{"compound": "ordered NaBeP₀.₅As₀.₅", "space_group": "P6̄m2", "method": "r2SCAN", "electron effective mass m* [m_e]": 0.55}
{"compound": "Sr₂TiNbO₆ (strontium titanium niobium oxide)", "space_group": "I4/m", "system": "uniaxially strained by +2% along [110]", "method": "r2SCAN", "length of lattice vector c [Å]": 7.928, "calculated density [g/cc]": 5.404, "mean nearest-neighbour (NN) spacing [Å]": 2.128, "shortest Nb–neighbor distance in the first coordination shell [Å]": 1.995, "longest Nb bond length in the first coordination shell [Å]": 2.031, "mean ε_trans [%]": -0.407}
{"compound": "Sr-Ag compound SrAg₅", "space_group": "P6/mmm", "system": "+3% equibiaxial strain in (112̄0), other strain components zero", "method": "HSE06", "density of states N(E) averaged over approximately E_F ± 0.2 eV [states/eV per atom]": 0.331, "elastic strain energy [meV/atom]": 15.54, "mean in-plane stress σ_∥ (positive = tensile) [GPa]": 3.396}
{"compound": "ZnTlAlSeS₂Te", "space_group": "P1", "method": "r²SCAN+rVV10", "calculated bandgap energy [eV]": 1.03}
{"compound": "HfSnO (hafnium tin oxide)", "space_group": "P3m1", "method": "RPA@r²SCAN", "E_form [eV atom⁻¹]": -1.55}
{"compound": "CdSnS₂ (cadmium tin sulfide)", "space_group": "P4/mmm", "method": "SevenNet-0 (machine-learned potential)", "atomic volume [Å³ per atom]": 22.9}
{"compound": "WSSe", "space_group": "P-6m2", "system": "+2.4% shear strain between [1-100] and [0001]", "method": "rVV10", "elastic strain energy [meV/atom]": 0.515, "shearing stress (τ) [GPa]": 0.336}
{"compound": "Ba₃SSe₂", "space_group": "Immm", "method": "revM06", "calculated bandgap energy [eV]": 4.23}
{"compound": "GaPbIO₆", "space_group": "P312", "system": "biaxially strained by +0.5% in the (0001) plane", "method": "r2SCAN", "minimum optical phonon frequency ω_min at the Γ point (imaginary modes negative) [cm⁻¹]": 78.35, "average high-frequency dielectric constant": 4.146, "long-wavelength refractive index n_∞ averaged over polarisation directions": 2.036}
{"compound": "Cd-Cu compound Cd₃Cu", "space_group": "P4/mmm", "method": "PBEsol", "remark": "without LO-TO splitting", "highest-frequency Γ mode without LO–TO splitting [cm⁻¹]": 164}
{"compound": "Hf-Nb-Ag compound Hf₂NbAg", "space_group": "P4/mmm", "method": "r2SCAN", "atomic volume [Å³ per atom]": 19.8}
{"compound": "Sr₂Ag₂AsPO₈", "space_group": "Amm2", "system": "uniaxially strained by +2% along [010]", "method": "DD-RSH-CAM", "calculated direct gap E_g,dir [eV]": 6.321}
{"compound": "Mg-Sc-Au-Zn compound Mg₂Sc₂Au₃Zn", "space_group": "P4̄m2", "method": "PBEsol", "remark": "without LO-TO splitting", "highest-frequency Γ mode without LO–TO splitting [cm⁻¹]": 268}
{"compound": "Ti-Zn compound Ti₄Zn", "space_group": "I4/mmm", "system": "biaxially strained by +2.4% in the (100) plane", "method": "vdW-DF3-opt2", "density of states N(E) averaged over approximately E_F ± 0.2 eV [states/eV per atom]": 1.304}
{"compound": "MgAgAuGeS₄", "space_group": "I4̄", "method": "r2SCAN", "remark": "doubtful", "average high-frequency dielectric constant": 6.632, "long-wavelength refractive index n_∞ averaged over polarisation directions": 2.575}
{"compound": "MoN (molybdenum mononitride)", "space_group": "P6₃/mmc", "system": "biaxially strained by +2.4% in the (112̄0) plane", "method": "HSE06", "calculated bandgap energy [eV]": 0.00, "experiment": "unstrained MoN (phase not stated): band gap 0 eV (a metal, no gap)"}
{"compound": "ordered ZnSe₀.₇₅Te₀.₂₅", "space_group": "I4̄2m", "method": "r2SCAN", "cell length a [Å]": 5.781, "length of lattice vector c [Å]": 11.54, "calculated density [g/cc]": 5.389, "mean nearest-neighbour (NN) spacing [Å]": 2.480, "avg. distance from Se to its 4 NNs [Å]": 2.468}
{"compound": "InAlO3", "space_group": "P21/m", "method": "PBEsol", "atomic volume [Å³ per atom]": 12.6}
{"compound": "Ti₆RuTe₂ (titanium ruthenium telluride)", "space_group": "P6̄2m", "method": "HSE06", "density of states N(E) averaged over approximately E_F ± 0.2 eV [states/eV per atom]": 0.642}
{"compound": "InGaAlVAs₄", "space_group": "Pm", "system": "uniaxially strained by +0.8% along [100]", "method": "r²SCAN+D3(BJ)", "largest local spin magnetic moment μ_spin [Bohr magnetons]": 1.910, "elastic strain energy [meV/atom]": 0.408, "uniaxial stress (tension positive) [GPa]": 0.685}
{"compound": "ScC₂ (scandium carbide)", "space_group": "P6/mmm", "system": "using the ScB₂ cell parameters", "method": "PBEsol", "density of states N(E) averaged over approximately E_F ± 0.2 eV [states/eV per atom]": 0.517, "average electron speed at the Fermi level [10⁵ m/s]": 5.781}
{"compound": "Mg2NF", "space_group": "I41/amd", "system": "at 5 GPa", "method": "HSE06+BSE", "n(589 nm) with excitonic effects": 1.974}
{"compound": "NaHgSbSe₄", "space_group": "I4̄", "method": "GAM", "remark": "doubtful", "average high-frequency dielectric constant": 5.988, "long-wavelength refractive index n_∞ averaged over polarisation directions": 2.447}
{"compound": "Ta-V-Sn compound TaVSn", "space_group": "Imma", "system": "using the TaVGa cell parameters", "method": "r2SCAN", "calculated bandgap energy [eV]": 0.00}
{"compound": "Ti₆CN₅", "space_group": "P3̄m1", "method": "PET-OMat-S (machine-learned potential)", "minimum optical phonon frequency ω_min at the Γ point (imaginary modes negative) [cm⁻¹]": 115.8}
{"compound": "Ga2Te5", "space_group": "I4/m", "system": "+3.6% shear strain between [001] and [110]", "method": "r2SCAN", "minimum optical phonon frequency ω_min at the Γ point (imaginary modes negative) [cm⁻¹]": 65.82, "average high-frequency dielectric constant": 12.11, "long-wavelength refractive index n_∞ averaged over polarisation directions": 3.480}
{"compound": "Au-Ni-Ga compound Au₂NiGa", "space_group": "P4/mmm", "system": "using the Ir₂NiGa cell parameters", "method": "HSE06", "magnetization M [μB per atom]": 0.02}
{"compound": "TiTa₂Si₂ (titanium tantalum silicide)", "space_group": "P4/mbm", "method": "r²SCAN-L", "E_form [eV atom⁻¹]": -0.63}
{"compound": "LaAg₃Si₂ (lanthanum silver silicide)", "space_group": "Cmmm", "system": "using the LaAg₃Al₂ cell parameters", "method": "PBEsol", "density of states N(E) averaged over approximately E_F ± 0.2 eV [states/eV per atom]": 0.377, "isotropically averaged Drude plasma energy [eV]": 5.228, "ρ × λ (directional average) [10⁻¹⁶ Ω m²]": 14.09}
{"compound": "ordered Cd₀.₇₅Hg₀.₂₅S₀.₇₅Te₀.₂₅", "space_group": "Cm", "method": "PBEsol", "Hill shear modulus [GPa]": 15.04, "polycrystalline Young's modulus (Hill) [GPa]": 41.19, "ω_max(Γ) of the simulation cell [cm⁻¹]": 275.2, "ν_H": 0.369, "aggregate compressional wave velocity V_P [km s⁻¹]": 3.518, "transverse sound velocity v_t of the polycrystalline aggregate [km s⁻¹]": 1.602}
{"compound": "Li-Y-Pt-Sn compound LiYPtSn", "space_group": "F4̄3m", "method": "PBEsol", "hole effective mass (harmonic mean over directions) [m_e]": 0.267, "Hill shear modulus [GPa]": 57.20, "polycrystalline Young's modulus (Hill) [GPa]": 145.3, "elastic constant C11 [GPa]": 155.5, "elastic constant C12 [GPa]": 79.96}
{"compound": "Sc2AuAl3", "space_group": "Pmm2", "method": "GAM", "atomic volume [Å³ per atom]": 18.0}